Computed values

Q: What does LDA on r2SCAN+rVV10 geometries give for Y(Hf) substitutional point defect at the 180° domain wall with (010) wall plane in FE orthorhombic Pca2_1 HfO2 (with the tetragonal pattern reversed and the polar layers in register, which is locally Pbca, at -2% biaxial strain across the polar axis, charge -1, defect at (0, 0, 0) of the non-polar parent's cell, one defect per 52 Å² of wall) (remark: not checked against measurements; uncorrected for its images' field, which can attract the wall)?
A: The domain-wall binding energy of the defect (positive = bound) is 0.033 eV and the absolute domain-to-domain energy difference of the defect is 0.000 eV.

Task: estimate the HSE06 on r2SCAN+rVV10 geometries result for substitutional Y on the Hf site with a paired O vacancy at the 180° domain boundary on the (110) plane in polar Pca2₁ Hf0.5Zr0.5O2 (tetragonal pattern inverted, polar layers in registry, alternating-layer cation order along c, q = +1, defect sites (0, 0, 0) and (0.25, -0.25, 0.25) in the nonpolar reference cell, 3-coordinate O site, 1 complex per 74 Å² of DW) (remark: not checked against measurements; uncorrected for its images' field, which can attract the wall).
Answer: domain-wall binding energy of the defect (positive = bound) 1.094 eV and absolute domain-to-domain energy difference of the defect 0.000 eV

Q: What does HSE06 on r2SCAN+rVV10 geometries give for Be_Ga at the 180° (21-30) domain wall in wurtzite GaN (kinked IDB*, kink spacing 2½ cells, migrating by kink motion, charge state -1, one defect per 87 Å² of wall) (remark: not checked against measurements; uncorrected for its images' field, which can attract the wall)?
A: The domain-wall binding energy of the defect (positive = bound) is 0.148 eV and the absolute domain-to-domain energy difference of the defect is 0.000 eV.